{"compound": "bare, unpassivated (0001) surface of the α polymorph of Al2O3", "system": "surface Al atom (bonded to 3 O, and to Cl of the adsorbate; 0.7 Å above the adsorbate-free surface's top heavy atom; one of 2 alike) beside reacted BCl3 (split into BCl2 (on Al and O) and Cl (on Al)), surface coverage 0.73 nm⁻²", "method": "HSE06 ΔSCF on r2SCAN+rVV10 geometries", "remark": "its lab check passed, but had no case like this; its calibration, in a metal, may not carry over; other products may be lower", "binding energy Eb of the aluminum 2p3/2 level with respect to the vacuum level of the surface without adsorbates (calibrated to one measured line) [eV]": 78.59}